compound, case, functional, remark, result
HfO₂ with the monoclinic P21/c structure and 6.25% cationic substitution by Sn, "-2% biaxial strain relative to the polar phase's (111) plane, lowest-energy orientation for this phase, one Hf₃₀Sn₂O₆₄ SQS cell", r2SCAN+rVV10, the monoclinic phase is strongly distorted, mean Born effective charge of Sn 4.42 e; mean Born effective charge of Hf 5.16 e; mean Born effective charge of O -2.56 e
"ZrO₂, tetragonal, S.G. P42/nmc, 6.25% of cation sites occupied by Sn", "unstressed, disorder represented by a single Zr₃₀Sn₂O₆₄ quasirandom cell", r2SCAN+rVV10, -, mean Born effective charge of Sn 4.43 e; mean Born effective charge of Zr 5.43 e; mean Born effective charge of O -2.68 e
"Hf₀.₅Zr₀.₅O₂, tetragonal, S.G. P42/nmc, 6.25% of cation sites occupied by Sn", "0% biaxial strain relative to the polar phase's (001) plane, lowest-energy orientation for this phase, one Hf₁₅Zr₁₅Sn₂O₆₄ SQS cell", r2SCAN+rVV10, -, mean Born effective charge of Sn 4.39 e; mean Born effective charge of Hf 5.28 e; mean Born effective charge of Zr 5.37 e; mean Born effective charge of O -2.63 e
monoclinic (P21/c) HfO2 with Sn on 3.12% of the cation sites and uncompensated vacancies on 1.56% of the O sites, "stress-free, one quasi-random Hf31SnO63 cell", r2SCAN+rVV10, -, mean Born effective charge of Sn 3.42 e; mean Born effective charge of Hf 5.16 e; mean Born effective charge of O -2.59 e
ZrO₂ with the monoclinic P21/c structure and 12.5% cationic substitution by Sn, "unstressed, disorder represented by a single Zr₂₈Sn₄O₆₄ quasirandom cell", r2SCAN+rVV10, -, mean Born effective charge of Sn 4.59 e; mean Born effective charge of Zr 5.27 e; mean Born effective charge of O -2.59 e